formula  case  functional  remark  chain tilt angle from the surface normal [°]
bare Rh(111)  ordered monolayer of the sulfonic acid C4H10O3S (R-SO3H → RSO3* + ½ H2, R = butyl), 4.02 molecules per nm², 1 per cell  rev-vdW-DF2  this kind of calculation missed its lab check; such tilts were far too large  44